{"formula": "amorphous In-Ga-Zn oxide (In:Ga:Zn = 1:3:6)", "case": "Zn atom (bonded to 4 O; 3.20 Å from the defect) at two interstitial H from a split H2 (charge 0; as one H on metal and a hydroxyl; the metals nearest to either H are Zn at 1.7 Å, Zn at 1.8 Å, Ga at 2.3 Å, Zn at 2.5 Å and In at 2.7 Å)", "xc": "HSE06 on r2SCAN geometries", "remark": "such values missed their lab check; a learned potential made the glass; the sign means little, as η is near 1", "⁶⁷Zn NQCC (C_Q) [MHz]": -15.1}
{"formula": "amorphous Ga-Zn oxide (Ga:Zn = 1:1)", "case": "Zn atom (bonded to 4 O; 2.28 Å from the defect) at interstitial H (charge -1; as a hydroxyl; nearest metals Zn at 2.3 Å, Zn at 2.5 Å, Zn at 2.6 Å, Zn at 2.6 Å and Ga at 2.8 Å)", "xc": "HSE06 on r2SCAN geometries", "remark": "such values missed their lab check; a learned potential made the glass; metals trap two of the electrons", "⁶⁷Zn NQCC (C_Q) [MHz]": -18.6}